crystal  theory  remark  result
a-Te-Ge-Se (36 at.% Ge and 27 at.% Se, balance Te)  r2SCAN with HSE06's shift  a learned potential made the glass; this method failed a lab check: Tauc gap, between like materials  calculated Tauc gap energy E$_{T}$ 0.708 eV
a-Te-Se-As (27.4 at.% Se and 24 at.% As, balance Te)  DFT-HSE06  a learned potential made the glass  calculated bandgap without tail states 1.48 eV
a-IGZO (In:Ga:Zn = 57:33:10)  DFT-r2SCAN  a learned potential made the glass  zero-frequency dielectric constant 14.1
a-Ga-Zn-Ge-O (cation ratio Ga:Zn:Ge = 44:35:21)  r2SCAN+rVV10  a learned potential made the glass  ρ 5.114 g cm⁻³; Young's modulus 94.4 GPa; average cation coordination 4.45; mean bond length 1.898 Å; formation energy E$_{f}$ -1.82 eV per atom
a-Hf-Nb-Ta-O (cation ratio Hf:Nb:Ta = 55:30:15)  r2SCAN with HSE06's shift  a learned potential made the glass  calculated Tauc gap energy E$_{T}$ 4.53 eV; n at 633 nm 2.102
a-Te-Sb-Ge-Se (16 at.% Sb, 14 at.% Ge and 7 at.% Se, balance Te)  r2SCAN with HSE06's shift  a learned potential made the glass; this method failed a lab check: Tauc gap, between like materials  calculated Tauc gap energy E$_{T}$ 0.622 eV
amorphous Zr41Hf32Al27 oxide  r2SCAN+rVV10  a learned potential made the glass  ρ 6.384 g cm⁻³; Young's modulus 141 GPa; average cation coordination 6.00; mean bond length 2.054 Å; formation energy E$_{f}$ -3.57 eV per atom
amorphous Zr67Zn33  DFT-r2SCAN  a learned potential made the glass  ρ 6.799 g cm⁻³; average coordination number 12.2; mean bond length 3.058 Å; formation energy E$_{f}$ -0.0856 eV per atom
amorphous Co77Y18B5  DFT-r2SCAN  a learned potential made the glass  ρ 7.352 g cm⁻³; average coordination number 11.8; mean bond length 2.667 Å; formation energy E$_{f}$ 0.0285 eV per atom
a-IGZO (In:Ga:Zn = 65:18:17)  DFT-r2SCAN  a learned potential made the glass  zero-frequency dielectric constant 14.9
a-ZTO (Zn:Sn = 65:35)  r2SCAN with HSE06's shift  a learned potential made the glass  n at 633 nm 2.069
a-B-Ge-Ca-Si-O (cation ratio B:Ge:Ca:Si = 44:24:21:11)  DFT-r2SCAN  a learned potential made the glass  zero-frequency dielectric constant 6.61
a-In-Sn-Al-O (cation ratio In:Sn:Al = 50:29:21)  r2SCAN+rVV10  a learned potential made the glass  ρ 6.229 g cm⁻³; Young's modulus 123 GPa; average cation coordination 5.51; mean bond length 2.071 Å; formation energy E$_{f}$ -2.07 eV per atom
a-ITO (In:Sn = 64:36)  DFT-r2SCAN  a learned potential made the glass  zero-frequency dielectric constant 15.0
amorphous Hf51Mg34Al15 oxide  r2SCAN+rVV10  a learned potential made the glass  ρ 6.983 g cm⁻³; Young's modulus 142 GPa; average cation coordination 5.62; mean bond length 2.046 Å; formation energy E$_{f}$ -3.44 eV per atom
amorphous Si75Sr25 oxynitride with 19% N  r2SCAN+rVV10  a learned potential made the glass  ρ 3.101 g cm⁻³; Young's modulus 84.3 GPa; average cation coordination 4.62; mean bond length 1.993 Å; formation energy E$_{f}$ -2.69 eV per atom